Simulation summary

Crystal, Space group, Functional, V/N [Å³ per atom]
Cs2Rb4Mn2O5, "P42/mnm, No. 136", r2SCAN+U, 24.0